Simulation summary

Calculations on tetragonal Nb3Cr (space group P4/mmm, tetragonal) with r²SCAN yield a mass per unit volume of 8.403 g/cm³, a mean nearest-neighbour (NN) spacing of 2.737 angstrom, a lattice parameter a of 3.171 angstrom, a length of lattice vector c of 6.499 angstrom and a mean first-shell distance ⟨R⟩ for the Nb site of 2.941 angstrom.
With HSE, we obtain for CsBaSb (space group P4/nmm) an E_form of -0.89 eV atom⁻¹.